Computed values

r2SCAN run on Zr₃Co₄As₄ [Pm] finished: electrons per atom (filled shells, As 4p) = 3.8, band centre from the Fermi level (filled shells, As 4p) = -4.44 eV
r2SCAN run on La2Rh3IrSn4 [P-4m2] finished: electrons per atom (filled shells, La 5d) = 2.0, band centre from the Fermi level (filled shells, La 5d) = -2.39 eV, electrons per atom (filled shells, La 4f) = 0.2, band centre from the Fermi level (filled shells, La 4f) = -1.68 eV, electrons per atom (filled shells, Rh 4d) = 8.5, band centre from the Fermi level (filled shells, Rh 4d) = -2.42 eV
r2SCAN run on Ba₃MgAu₃ [C2/m] finished: electrons per atom (filled shells, Ba 5p) = 6.0, band centre from the Fermi level (filled shells, Ba 5p) = -14.32 eV, electrons per atom (filled shells, Au 5d) = 9.8, band centre from the Fermi level (filled shells, Au 5d) = -4.70 eV
r2SCAN run on Sr₂PdCuGa₄ [Amm2] finished: electrons per atom (filled shells, Ga 4p) = 2.5, band centre from the Fermi level (filled shells, Ga 4p) = -2.61 eV